{"formula": "alpha-aluminum oxide", "case": "Ag_i center, charge +1, atom: Ag with 6 O at 2.17 to 2.18 Å and 2 Al at 2.25 to 2.26 Å, part of the defect", "xc": "r2SCAN ΔSCF", "remark": "such values missed their lab check, which had only other elements; metastable, as the same atoms form a lower defect", "core-level Ag 3d binding-energy shift (relative to Ag on Al's site at charge -2) [eV]": 2.91, "initial-state part of the Ag 3d shift (relative to Ag on Al's site at charge -2) [eV]": 2.98, "final-state (screening) part of the Ag 3d shift (relative to Ag on Al's site at charge -2) [eV]": -0.07}